Computed values

We ran GGA-PBEsol on ordered Sn0.25Ge0.375Si0.375 [Cm] and found that its V/N is 24.2 Å³/atom.

We ran SevenNet-l3i5 (machine-learned potential) on TaGe [P6_3/mmc] and found that its V/N is 21.6 Å³/atom.

We ran CHGNet 0.3.0 (machine-learned potential) on ordered Hf0.5Ti0.5O2 [I-4m2] ((110) biaxial strain, ε = +0.5%) and found that its V/N is 13.0 Å³/atom.

When Ga3NO3 [P6_3/m] is calculated with PET-MAD-S 1.6 (machine-learned potential), the V/N is 13.0 Å³/atom.

We ran PET-OMat-S (machine-learned potential) on AlGaO3 [Cm] (under 10 GPa) and found that its V/N is 9.8 Å³/atom.

When CoPdSbAs [Pmm2] (-1.2% biaxial strain in the (001) plane) is calculated with PET-OMAD-S (machine-learned potential), the V/N is 16.6 Å³/atom.

When AlBN2 [Pmm2] (under 6 GPa) is calculated with r²SCAN+rVV10, the V/N is 9.6 Å³/atom.

We ran PBE+D3(BJ) on SnPtS4 [C2/m] (+3% biaxial strain in the (001) plane) and found that its V/N is 21.4 Å³/atom.

When GaCuSTe [R3m] is calculated with PET-MAD-S 1.6+D3(BJ) (machine-learned potential), the V/N is 22.4 Å³/atom.

When AlGa2N3 [P3m1] (uniaxially strained by +3% along [11-20]) is calculated with CHGNet 0.3.0 (machine-learned potential), the V/N is 11.4 Å³/atom.

When CsRbPtI6 [F-43m] is calculated with GGA-PBEsol, the V/N is 39.2 Å³/atom.

When Ta2Se5 [Pmm2] is calculated with SevenNet-0 (machine-learned potential), the V/N is 26.7 Å³/atom.